{"formula": "InAl6N7", "sg": "R3m", "xc": "SevenNet-0+D3(BJ) (machine-learned potential)", "atomic volume [A^3/atom]": 11.2}
{"formula": "Cu5SeZn", "sg": "P4/mmm, No. 123", "case": "constrained to the Ni5ZnSe lattice", "xc": "HSE06 hybrid DFT", "calculated bandgap energy [eV]": 0.00}
{"formula": "MgS2", "sg": "Pa-3, No. 205", "xc": "M08-HX", "calculated lowest direct band-gap energy E_dir [eV]": 6.200}
{"formula": "GaSi2Y", "sg": "P4/mmm, No. 123", "xc": "DFT (PBEsol)", "formation energy per atom [eV per atom]": -0.40}
{"formula": "AuCu4Zr", "sg": "F-43m, No. 216", "case": "+1.6% biaxial strain parallel to (111)", "xc": "PET-MAD-S 1.6 (machine-learned potential)", "lowest ω_opt(Γ) (< 0 if imaginary) [cm-1]": 97.68}
{"formula": "Br6KNaSr2", "sg": "R3, No. 146", "xc": "HSE06+BSE", "589 nm refractive index with excitonic contributions included": 1.830}
{"formula": "Hf2AgIn", "sg": "P4/mmm", "xc": "HSE06 hybrid DFT", "mean density of states in a window of roughly ±0.2 eV centred on EF [states/eV per atom]": 0.655, "mean Fermi speed [10⁵ m/s]": 4.359, "G_Hill [GPa]": 43.24, "Hill Young's modulus EH [GPa]": 114.5, "second-order elastic constant C11 [GPa]": 145.8, "second-order elastic constant C12 [GPa]": 89.53}
{"formula": "Sc2Au2C", "sg": "R-3m", "xc": "DFT (PBEsol)", "remark": "without LO-TO splitting", "highest Γ-point phonon frequency [cm-1]": 515}
{"formula": "ordered Cs0.5K0.5H", "sg": "R3m, No. 160", "xc": "AM05", "orientationally averaged electronic relative permittivity εr,∞": 3.061, "long-wavelength refractive index n∞ averaged over polarisation directions": 1.750, "birefringence (ne − no)": 0.035}
{"formula": "GePTe3", "sg": "R-3, No. 148", "case": "-1.5% biaxial strain parallel to (0001)", "xc": "DFT-LDA", "atomic volume [A^3/atom]": 27.1}
{"formula": "BaBrS", "sg": "Immm, No. 71", "xc": "optPBE-vdW", "atomic volume [A^3/atom]": 35.7}
{"formula": "CaTaIr", "sg": "P4/nmm", "xc": "DFT-LDA", "atomic volume [A^3/atom]": 22.3}
{"formula": "Ga5InSb6", "sg": "R3, No. 146", "case": "(0001) biaxial strain, ε∥ = +2%, ε⊥ = 0", "xc": "HSE06 hybrid DFT", "calculated lowest direct band-gap energy E_dir [eV]": 0.286, "energy relative to the unstrained structure [meV per atom]": 9.152, "average in-plane normal stress (+ tensile, − compressive) [GPa]": 2.752}
{"formula": "LiSr2NS", "sg": "P4/mmm", "xc": "r2SCAN-L", "atomic volume [A^3/atom]": 20.6}
{"formula": "BaGaPd", "sg": "P-6m2, No. 187", "xc": "r2SCAN meta-GGA", "intrinsic resistivity at 300 K [μΩ·cm]": 45.2}
{"formula": "Ga2N4SiZn", "sg": "I-42m, No. 121", "case": "constrained to the ZnIn2SiN4 lattice", "xc": "optB88-vdW", "calculated lowest direct band-gap energy E_dir [eV]": 1.481}
{"formula": "AlCu2InSe4", "sg": "I-4, No. 82", "xc": "r2SCAN meta-GGA", "formation energy per atom [eV per atom]": -0.65}
{"formula": "BaHfO6PtSr", "sg": "Cm, No. 8", "xc": "r2SCAN+D3(BJ)-ATM", "formation energy per atom [eV per atom]": -2.73}
{"formula": "Hf2N2Se", "sg": "P6_3/mmc, No. 194", "case": "+0.75% biaxial strain parallel to (0001)", "xc": "PET-OMat-S (machine-learned potential)", "lowest ω_opt(Γ) (< 0 if imaginary) [cm-1]": 52.46}
{"formula": "Lu4N2SSeTe", "sg": "Cm, No. 8", "xc": "DFT (PBEsol)", "remark": "doubtful", "orientationally averaged electronic relative permittivity εr,∞": 8.234, "long-wavelength refractive index n∞ averaged over polarisation directions": 2.869}
{"formula": "NbVO5", "sg": "P4/nmm", "case": "at 3 GPa", "xc": "HSE06 hybrid DFT", "dilatation ΔV/V [%]": -3.581}
{"formula": "RbCs2TeF", "sg": "P4/mmm", "xc": "HSE06 hybrid DFT", "atomic volume [A^3/atom]": 38.6}
{"formula": "Na2ZnHfSeS3", "sg": "Cm", "xc": "PET-OMAD-S (machine-learned potential)", "remark": "without LO-TO splitting", "highest Γ-point phonon frequency [cm-1]": 362}
{"formula": "Lu2P4ScZr", "sg": "P2/m, No. 10", "xc": "r2SCAN meta-GGA", "atomic volume [A^3/atom]": 19.7}
{"formula": "Pt3SSe2Te3", "sg": "P3m1, No. 156", "case": "ε_[1-100] = +2%, uniaxial", "xc": "rVV10", "remark": "doubtful", "mean density of states in a window of roughly ±0.2 eV centred on EF [states/eV per atom]": 0.357}
{"formula": "VSe2 (vanadium diselenide)", "sg": "P6_3/mmc, No. 194", "case": "constrained to the VS2 lattice", "xc": "r2SCAN+rVV10", "mean density of states in a window of roughly ±0.2 eV centred on EF [states/eV per atom]": 0.188, "spin polarization P close to the Fermi level [%]": -21.46, "maximum local spin moment [μB]": 0.956}
{"formula": "B7Bi3P2Sb2", "sg": "R3m, No. 160", "xc": "DFT (PBEsol)", "atomic volume [A^3/atom]": 17.0}
{"formula": "V4WZr", "sg": "F-43m, No. 216", "xc": "DFT (PBEsol)", "atomic volume [A^3/atom]": 14.8}
{"formula": "In2Ni", "sg": "Fm-3m, No. 225", "case": "+2% biaxial strain parallel to (001)", "xc": "WC", "mean density of states in a window of roughly ±0.2 eV centred on EF [states/eV per atom]": 0.465, "mean Fermi speed [10⁵ m/s]": 9.190, "energy relative to the unstrained structure [meV per atom]": 7.987, "average in-plane normal stress (+ tensile, − compressive) [GPa]": 3.175}
{"formula": "AlCu2GaTe4", "sg": "I-4, No. 82", "xc": "DFT (PBEsol)", "remark": "doubtful", "electron effective mass m* [mₑ]": 0.20}
{"formula": "VPd3", "sg": "Pm-3m", "xc": "LAK", "remark": "not the ground state; doubtful", "net magnetic moment μ [μB/atom]": 0.37}
{"formula": "LaPSeSr", "sg": "R3m, No. 160", "case": "+1.6% biaxial strain parallel to (0001)", "xc": "DFT (PBEsol)", "remark": "doubtful", "orientationally averaged electronic relative permittivity εr,∞": 8.859, "long-wavelength refractive index n∞ averaged over polarisation directions": 2.976}